First-principles data

With r²SCAN, we obtain for Fe2NiPd intermetallic (P4/mmm, No. 123) a density of 9.22 g/cm³, an energy above competing phases of 28 meV/atom, a cohesive energy of 4.61 eV/atom and a states at Fermi level of 0.62 per eV per atom.
With r²SCAN, we obtain for SnW3O9 (tin tungsten oxide) (P6/mmm, No. 191) a density of 7.51 g/cm³, an energy above competing phases of 47 meV/atom, a cohesive energy of 6.15 eV/atom and a states at Fermi level of 0.18 per eV per atom.